Within r2SCAN+rVV10, Mo2 S1 Se1 Te4 W1 [Cm] is found to have a hole effective mass (harmonic mean over directions) of 1.269 m_0 and a formation energy referenced to the Cm phases of WMo2SSe5 and WMo2STe5 of 7.231 meV per atom.